DFT results

formula	case	theory	remark	result
pristine Cu(100)	ordered monolayer of the phosphonic acid C6H6F9O3P (R-PO(OH)2 → RPO3H* + ½ H2, R = 1H,1H,2H,2H-perfluorohexyl)	r2SCAN+rVV10 on rev-vdW-DF2 geometries	this kind of calculation missed its lab check	packing density with the lowest energy per molecule (out of 2.25, 2.63 and 3.16) 2.63 molecules/nm²
bare tetragonal SrTiO3(001), SrO-ended	ordered monolayer of the thiol C18H38S (R-SH → RS* + H*, R = octadecyl, H* on a surface anion)	r2SCAN+rVV10 on rev-vdW-DF2 geometries	this kind of calculation missed its lab check; at one density or more, protons moved, so the layer isn't quite the equation's product	packing density with the lowest energy per molecule (out of 3.3 and 4.95) 3.30 molecules/nm²
pristine Al(111)	ordered monolayer of the alcohol C4H10O (R-OH → RO* + ½ H2, R = butyl)	optB88-vdW on rev-vdW-DF2 geometries	this kind of calculation missed its lab check	packing density with the lowest energy per molecule (out of 3.63, 4.15 and 4.84) 4.84 molecules/nm²
bare ZrN(100) surface	ordered monolayer of the thiol C4H10S (R-SH → RS* + ½ H2, R = butyl)	BEEF-vdW on rev-vdW-DF2 geometries	this kind of calculation missed its lab check	packing density with the lowest energy per molecule (out of 3.18, 3.82 and 4.77) 4.77 molecules/nm²
bare Au(111)	ordered monolayer of the phosphonic acid C11H26NO3P (R-PO(OH)2 → RPO3H* + ½ H2, R = 11-aminoundecyl)	rev-vdW-DF2	this kind of calculation missed its lab check; without the herringbone reconstruction	packing density with the lowest energy per molecule (out of 3.43, 3.92 and 4.58) 4.58 molecules/nm²
pristine Rh(111)	ordered monolayer of the alkyne C14H26 (R-C≡CH → RCC* + ½ H2, R = dodecyl)	optB88-vdW on rev-vdW-DF2 geometries	this kind of calculation missed its lab check	packing density with the lowest energy per molecule (out of 4.02, 4.6 and 5.36) 4.02 molecules/nm²
bare RuAl(110) surface	ordered monolayer of the phosphonic acid C11H26NO3P (R-PO(OH)2 → RPO3H* + ½ H2, R = 11-aminoundecyl)	BEEF-vdW on rev-vdW-DF2 geometries	this kind of calculation missed its lab check; r2SCAN+rVV10's magnetism here may be an artefact	packing density with the lowest energy per molecule (out of 3.19 and 3.99) 3.19 molecules/nm²
rutile SnO₂, clean (110) surface	ordered monolayer of the phosphonic acid C6H6F9O3P (R-PO(OH)2 → RPO3H* + H*, R = 1H,1H,2H,2H-perfluorohexyl, H* on a surface anion)	optB88-vdW on rev-vdW-DF2 geometries	this kind of calculation missed its lab check; sensitive to the slab's thickness; at one density or more, a proton has passed between the heads, so the equation gives their average form; at one density or more, protons moved, so the layer isn't quite the equation's product	packing density with the lowest energy per molecule (out of 1.86, 2.33 and 3.11) 1.86 molecules/nm²
bare rutile TiO2(110)	ordered monolayer of the carboxylic acid C7HF5O2 (R-COOH → RCOO* + H*, R = pentafluorophenyl, H* on a surface anion)	r2SCAN+rVV10 on rev-vdW-DF2 geometries	this kind of calculation missed its lab check; sensitive to the slab's thickness	packing density with the lowest energy per molecule (out of 2.09, 2.61 and 3.49) 2.09 molecules/nm²
rutile GeO₂, clean (110) surface	ordered monolayer of the alcohol C4H10O (R-OH → RO* + H*, R = butyl, H* on a surface anion)	optB88-vdW on rev-vdW-DF2 geometries	this kind of calculation missed its lab check; sensitive to the slab's thickness; at one density or more, protons moved, so the layer isn't quite the equation's product	packing density with the lowest energy per molecule (out of 2.8, 3.74 and 4.2) 2.80 molecules/nm²
bare α-Al2O3(1-102)	ordered monolayer of the sulfonic acid C10H5F17O3S (R-SO3H → RSO3* + H*, R = 1H,1H,2H,2H-perfluorodecyl, H* on a surface anion)	r2SCAN+rVV10 on rev-vdW-DF2 geometries	this kind of calculation missed its lab check	packing density with the lowest energy per molecule (out of 2.05, 2.74 and 3.08) 2.05 molecules/nm²
pristine Ti(0001)	ordered monolayer of the thiol C10H5F17S (R-SH → RS* + ½ H2, R = 1H,1H,2H,2H-perfluorodecyl)	rev-vdW-DF2	this kind of calculation missed its lab check; r2SCAN+rVV10's magnetism here may be an artefact; at one density or more, without spin, though the layer may be magnetic	packing density with the lowest energy per molecule (out of 2.25, 2.69 and 3.37) 2.25 molecules/nm²
4H-SiC(0001) slab whose top Si atoms each carry one OH	ordered monolayer of the aminosilane C15H33NSi (O-H* + R-SiMe2(NMe2) → O-SiMe2R* + HNMe2, R = undec-10-enyl)	BEEF-vdW on rev-vdW-DF2 geometries	this kind of calculation missed its lab check; on the hexagonally stacked one of this polytype's two terraces; at one density or more, the reference surface relaxed to a lower form	packing density with the lowest energy per molecule (out of 2.04, 2.44 and 3.05) 2.04 molecules/nm²
bare NiAl(110)	ordered monolayer of the carboxylic acid C12H24O2 (R-COOH → RCOO* + ½ H2, R = undecyl)	BEEF-vdW on rev-vdW-DF2 geometries	this kind of calculation missed its lab check	packing density with the lowest energy per molecule (out of 3.46 and 4.33) 4.33 molecules/nm²
pristine Ni(111)	ordered monolayer of the phosphonic acid C8H19O3P (R-PO(OH)2 → RPO3* + H2, R = octyl)	optB88-vdW on rev-vdW-DF2 geometries	this kind of calculation missed its lab check	packing density with the lowest energy per molecule (out of 3.21, 3.85 and 4.81) 3.21 molecules/nm²
bare TiC(100)	ordered monolayer of the amine C8H19N (R-NH2 → RNH2*, R = octyl)	optB88-vdW on rev-vdW-DF2 geometries	this kind of calculation missed its lab check	packing density with the lowest energy per molecule (out of 3.57, 4.29 and 5.36) 3.57 molecules/nm²